Ca<sub>5</sub>In (P4/mmm) | r2SCAN | imaginary part of the dielectric constant due to interband transitions at 0.5 eV 120 | imaginary part of the dielectric constant due to interband transitions at 0.75 eV 37 | imaginary part of the dielectric constant due to interband transitions at 1 eV 20 | imaginary part of the dielectric constant due to interband transitions at 1.25 eV 13 | imaginary part of the dielectric constant due to interband transitions at 1.5 eV 7.1 | imaginary part of the dielectric constant due to interband transitions at 2 eV 4.1